Cu4NH (P-43m) | PBEsol | ΔEf 0.33 eV atom⁻¹
GeGa2Te4, nanosheet | PBE | WF 4.88 eV
barium tin zirconium oxide BaSnZr2O6 (Pmm2), -3.6% isotropic strain within the (010) plane | PBE | average in-plane normal stress (+ tensile, − compressive) -9.807 GPa
MgZn2O3 (P3m1), +3% biaxial strain in the (0001) plane, other dimensions held | PET-OMAD-S (machine-learned potential) | strain energy per atom 19.52 meV per atom | average in-plane normal stress (+ tensile, − compressive) 8.262 GPa
scandium gallium nitride Sc2GaN3 (Immm), same cell size and shape as Sc2AlN3 | PET-OMat-S (machine-learned potential) (remark: without LO-TO splitting) | top zone-centre optical mode 614 cm⁻¹
Pb3Si5 (Pmm2) | PBE | electronic density of states near the Fermi level (within about 0.2 eV) 0.324 states/eV per atom
Ge2Sb2Se5 (Cm), -0.8% isotropic strain within the (010) plane | optB88-vdW | V/N 27.4 Å³/atom
BiTeCl (P63mc), -1% isotropic strain within the (0001) plane | LDA | V/N 30.3 Å³/atom
cesium lanthanum molybdenum oxide CsLaMoO5 (P4/nmm) | PBEsol (remark: without LO-TO splitting) | top zone-centre optical mode 869 cm⁻¹
WTi2VS8 (Cmm2), +1.2% biaxial strain in the (001) plane | r2SCAN | V/N 19.1 Å³/atom
2H-ScCuO2 (P63/mmc) | rigid-ion Morse (force field) | lowest optical phonon frequency at Γ (imaginary shown as negative) -40.96 cm⁻¹
AuIn intermetallic (Pm-3m) | PBE+D3 | V/N 20.7 Å³/atom